First-principles data

[r²SCAN on HSE06 geometries] diamond cubic elemental silicon in Fd-3m, No. 227, cobalt at an interstitial site adjacent to a substitutional germanium atom, charge +1, spin 1, about C2v symmetry, nucleus: Si with 4 Si at 2.36 to 2.39 Å and 1 Co at 2.73 Å, 2.73 Å from the atom with the most spin (remark: the isotropic part lacks core polarization): isotropic ²⁹Si hyperfine coupling a = -6.82 MHz, axial ²⁹Si hyperfine coupling b (A∥ = a + 2b) = 1.00 MHz